Computed values

| formula | space group | case | functional | remark | result | experiment |
|---|---|---|---|---|---|---|
| AgBiS | #62 | - | DFT (PBE) | - | volume 29 Å³ per atom | - |
| chalcopyrite copper indium diselenide (110) | #122 | 8.2 Å film | DFT (PBEsol) | - | EA 4.4 eV | CuInSe2 (chalcopyrite, I-42d): electron affinity 4.58 eV (300 K) |
| iron antimonate (FeSbO4) | - | (110)-oriented slab, about 7 Å thick (on the ordered crystal's own axes) | HSE06 hybrid DFT | - | max. atomic spin moment ms 2.811 μ_B | - |
| MgCdZn2O4 | #156 | - | SevenNet-l3i5 (machine-learned potential) | without LO-TO splitting | top zone-centre optical mode 564 1/cm | - |
| PtPdGeSi | #31 | - | DFT-LDA | - | mean density of states in a window of roughly ±0.2 eV centred on EF 0.255 states/eV per atom | - |
| BaCuF4 | #36 | - | r2SCAN meta-GGA | - | max. atomic spin moment ms 0.782 μ_B | - |
| cadmium sulfide (CdS) | - | (11-20)-oriented slab, about 8 Å thick | DFT-LDA | - | EA 4.7 eV | - |
| β-indium monoselenide | - | 2D sheet, 1 layer | DFT-LDA | - | formation energy per atom -0.4 eV atom⁻¹ | - |
| SnGeS4 | #10 | 2D sheet, 1 layer | PET-OMat-S (machine-learned potential) | doubtful: it includes the strain energy of another functional's geometry | formation energy per atom -0.3 eV atom⁻¹ | - |
| NaLiAl2S4 (11-20) | #156 | 9.6 Å film | DFT (PBE) | - | EA 3.5 eV | - |
| Cs2S3 | Cmc21 | As substituting for S (7-fold site), 5.56% As | DFT (PBEsol) | - | total magnetization of the cell 1 μ_B; max. atomic spin moment ms 0.210 μ_B | - |
| Ga2Al3 (010) | #12 | 5.9 Å film | SevenNet-l3i5 (machine-learned potential) | - | specific surface energy 0.6 J/m^2 | - |